Computed values

At the r2SCAN level, Ga segregated at the Σ9 (221)[1-10] symmetric tilt grain boundary in fcc Ag (one Ag atom replaced by solute per 0.76 nm² of GB, 1.8 Å from the boundary plane) (remark: this method missed its lab check) shows a segregation energy from substitutional solution in bulk silver (negative when the solute is bound) of -0.03 eV.
According to RPBE//PBE0-D3(BJ), the gas-phase reaction Ti(CH3)Cl3 → Ti(CH3)Cl2 + Cl (remark: not checked against measurements) has a reaction enthalpy at 298 K of 409.1 kJ mol⁻¹.
According to r²SCAN ΔSCF on r²SCAN+rVV10 geometries, a Si atom (bonded to O and 3 C) of intact adsorbed SiMe3(OMe) on amorphous HfO2 with a surface OH density of 6.7 nm⁻² (adsorbed at a surface density of 0.84 × 10¹⁴ per cm²) (remark: not checked against measurements; one small patch, and a learned potential made the glass) has a core-level Si 2p3/2 binding-energy shift (relative to Si bonded to O and 3 C in gaseous SiMe3(OMe)) of -0.42 eV, an initial-state part of the Si 2p3/2 shift (relative to Si bonded to O and 3 C in gaseous SiMe3(OMe)) of 0.64 eV and a final-state (screening) part of the Si 2p3/2 shift (relative to Si bonded to O and 3 C in gaseous SiMe3(OMe)) of -1.06 eV.
According to binary-encounter-Bethe (BEB) theory on Hartree-Fock orbitals with an ωB97M-V threshold, gaseous FeF2 (name: iron difluoride) (remark: not checked against measurements; Hartree-Fock's electronic state may differ from DFT's) has a σ_ion (total, electron impact, 12 eV) of 0.0116 Å², a σ_ion (total, electron impact, 15 eV) of 0.0573 Å², a σ_ion (total, electron impact, 20 eV) of 0.707 Å², a σ_ion (total, electron impact, 30 eV) of 2.17 Å², a σ_ion (total, electron impact, 50 eV) of 3.76 Å² and a σ_ion (total, electron impact, 70 eV) of 4.46 Å².
According to ωB97M-V/C-PCM//B3LYP-D4, F⁻-assisted hydrolysis of the Si–O bond in Si(OSiH3)2F-OSiH3 (SiO2 cluster model) in aqueous solution (3 additional explicit H₂O, etchant at 1 mol L⁻¹, associative reaction path) (remark: this method missed its lab check) has a product-complex free energy at 25 °C, referenced to the free reactants of 26.0 kJ mol⁻¹.
According to r²SCAN+rVV10, a C atom (in C2H6NSi; bonded to 2 H, N and Si) of the adsorbed product of the step O-SiH(NMe2)2* → O-SiH(NMeCH2)* + HNMe2 (earlier: SiH(NMe2)3 binds at O-H and loses NMe2 as HNMe2) on α-cristobalite SiO2(101) with 4.9 single silanols per nm² (coverage 0.61 per nm²) (remark: the product may have lower forms) has a C-H bond distance of 1.09 angstrom, a C-N bond distance of 1.53 angstrom, a C-Si bond distance of 1.82 angstrom and a height z (z = 0 at the top heavy atom of the adsorbate-free surface) of 2.4 angstrom.
According to transition-state theory on optB88-vdW//r²SCAN+rVV10, octylphosphonic acid adsorbed on bare Cu(111) (1.48 nm² cell, gas at 10 Pa) (remark: not checked against measurements; crowded by its periodic images) has a log10 θeq of the intact molecule at 250 °C, neglecting reactions of -0.2.
According to RPBE, H at the Σ3 symmetric tilt boundary with (111) boundary plane and [1-10] tilt axis in fcc Rh (solute coverage of one atom per 0.75 nm²) (remark: the same calculation in r2SCAN missed its lab check) has a segregation energy at the most stable site, relative to an interstitial site in bulk Rh (negative = favorable segregation) of 0.01 eV.
According to PBE0-D3(BJ)//ωB97X-D3(BJ), the homogeneous gas reaction WOF4 + BH3 → WH(BH2O)F4 (addition route) (remark: not checked against measurements) has an enthalpy of the singlet transition state for step 1 of 2 relative to the separated reactants at 298 K of -6.5 kJ mol⁻¹.
According to RPBE, B2 RhAl (space group Pm-3m, cubic) (remark: not checked against measurements) has a total Fermi surface area, summed over both spins of 17.9 Å⁻², an average Fermi velocity of 8.10 ×10⁵ m/s and a N(EF) of 0.254 states/(eV atom).
At the ωB97M-V//ωB97X-D3(BJ) level, gaseous Ir(EtCp)⁺ (cation of: (ethylcyclopentadienyl)iridium) shows a ground-state multiplicity of 2.
At the transition-state theory on optB88-vdW//r²SCAN+rVV10 level, the reaction Ru(PhEt)(Et-chd) → Ru(PhEt)* + Et-chd* (Ru(PhEt)(Et-chd) = (1-ethyl-1,4-cyclohexadiene)(ethylbenzene)ruthenium) at a full inhibitor layer of ethanol (bound by EtOH → C2H5O* + ½ H2; 5.7 per nm²), less one molecule per cell, on bare Ru(0001) (1.57 nm² cell, gas at 10 Pa) (remark: not checked against measurements; from a constrained structure, not a true saddle; the inhibitors move aside, over an unknown barrier; the top may be a constrained point on the way into the layer; with estimated vibrations) shows an Arrhenius activation energy of the surface reaction starting from the adsorbed state at 250 °C of 1.81 eV, a log10 of the surface reaction rate constant relative to the adsorbed state, k in s⁻¹, T = 250 °C of -3.8, a base-10 logarithm of the reverse rate coefficient in s⁻¹ at 250 °C of 7.8 and a log10(forward TOF / s⁻¹) at 250 °C, without the back reaction of -11.6.
At the r2SCAN level, Hf0.5Zr0.5O2 in space group Pca2₁ (No. 29) (-1% biaxially strained (001) film, disorder represented by a single Hf16Zr16O64 SQS, concerted polarization flip along the tetragonal pathway) (remark: the same calculation in r2SCAN+rVV10 missed its lab check; real films switch at far lower fields) shows an intrinsic switching field from the maximum slope of the energy path, forward of 15.0 MV/cm and a homogeneous-switching coercive field from the path's steepest slope, backward of 15.0 MV/cm.
According to r²SCAN+rVV10//rev-vdW-DF2, the reaction MoH2(Cp)* → MoH(Cp)* + H* on Si-terminated hexagonal MoSi2(10-11) (remark: the same calculation in rev-vdW-DF2 missed its lab check) has a forward barrier Ea,fwd, referenced to the adsorbed reactant of 0.29 eV.
At the transition-state theory on ωB97M-V//r²SCAN+rVV10 with a CCSD(T) cluster correction level, the reaction SiCl2(g) + Cl* → SiCl3* (insertion in a surface bond) at a surface Si atom on chlorine-passivated silicon (001) 2×1 surface at −3.0% strain parallel to the surface (in-plane supercell area 2.22 nm²) (remark: not checked against measurements) shows a log10 of the rate constant in s⁻¹ from the adsorbed state at 800 °C of 8.3.
At the harmonic transition-state theory on r²SCAN+rVV10//rev-vdW-DF2 level, the reaction Cu(Cp)* + H* → Cu* + CpH* on Al-terminated θ-CuAl2(001) (remark: the same calculation in rev-vdW-DF2 missed its lab check on barriers; the surface itself rearranges; the saddle is only one stage's, and another may be higher; DFT didn't follow the whole path) shows a log₁₀(k_−1/s⁻¹), reverse step, per site with θ = 1 for each reacting adsorbate, T = 300 °C of 3.4.